Calculated properties

| crystal | space group | case | method | remark | result |
|---|---|---|---|---|---|
| β-Si3N4 | P63/m | C on Si's site next to interstitial H, net spin 1 μB at charge 0 and 0 μB at charge -1, in a metastable form at charge 0 | DD-r2SCAN | it has rearranged away from the named sites; one charge is never the lowest (negative U); such values missed their lab check | reorganisation energy λ for q = 0, starting at the q = -1 equilibrium geometry 0.95 eV; dimensionless Huang–Rhys coupling constant S for the defect relaxing in charge state 0 from its charge -1 geometry 12; ħω_eff, charge state q = 0, along the 0/-1 configuration coordinate 74 meV; reorganisation energy λ for q = -1, starting at the q = 0 equilibrium geometry 1.01 eV; dimensionless Huang–Rhys coupling constant S for the defect relaxing in charge state -1 from its charge 0 geometry 11; ħω_eff, charge state q = -1, along the 0/-1 configuration coordinate 83 meV |
| m-HfO2 | - | zirconium–hydrogen complex (Zr(Hf)–H(i)), net magnetization 0 μB (q = +1), 1 μB (q = 0) | hybrid DFT (HSE06) | one charge is never the lowest (negative U); such values missed their lab check | reorganisation energy λ for q = +1, starting at the q = 0 equilibrium geometry 0.96 eV; dimensionless Huang–Rhys coupling constant S for the defect relaxing in charge state +1 from its charge 0 geometry 20; ħω_eff, charge state q = +1, along the +1/0 configuration coordinate 40 meV; ħω_eff, charge state q = 0, along the +1/0 configuration coordinate 36 meV |